Calculated properties

O-vacancy defect in an a-In-Hf-O film composition of In:Hf = 5:1 (atomic), 19 electron-trapping sites sampled, Fermi level at the CBM
functional: HSE06 (relaxed in HSE06)
remark: a learned potential made the glass; not checked against measurements
share of sites most stable in charge state +2: 89 %
share of sites most stable in charge state 0: 11 %

O-vacancy defect in a-In-Ga-Zn-O of metal composition In:Ga:Zn = 3:2:1 (atomic), 29 electron-trapping sites sampled, Fermi level at the CBM
functional: HSE06 (relaxed in HSE06)
remark: a learned potential made the glass; not checked against measurements
share of sites most stable in charge state +2: 72 %
share of sites most stable in charge state 0: 28 %

O-vacancy defect in a-In-Ga-Zn-O of metal composition In:Ga:Zn = 3:1:1 (atomic), 28 electron-trapping sites sampled, Fermi level at the CBM
functional: HSE06 (relaxed in HSE06)
remark: a learned potential made the glass; not checked against measurements
share of sites most stable in charge state +2: 82 %
share of sites most stable in charge state 0: 18 %

O-vacancy defect in an a-In-Si-O film composition of In:Si = 14:1 (atomic), 19 electron-trapping sites sampled, Fermi level at the CBM
functional: HSE06
remark: a learned potential made the glass; not checked against measurements
share of sites most stable in charge state +2: 95 %
share of sites most stable in charge state 0: 5 %